Q: What does DLPNO-CCSD(T)/CBS//B3LYP-D4 plus ωB97M-V/SMD solvation give for aq. H2O2 oxidation of Ga(OH)2(H2O)-PH2 (Ga-P bond, GaP cluster model) (microsolvated with 1 extra H2O, 1 mol·L⁻¹ etchant, oxidation in several steps) (remark: this method missed its lab check; B3LYP-D4 and ωB97M-V disagree, so the saddle may be misplaced; the metal has fewer neighbors than in many solids, so may react far more easily than its film; the metal may hold too few waters; ωB97M-V's barriers on metals are below measured ones)?
A: The activation free energy at 25 °C (largest rise from the reactants or any earlier minimum) is 85.3 kJ mol⁻¹ and the common logarithm of the transition-state theory (TST) rate per bond per second in 1 molar etchant at 25 °C is -2.2.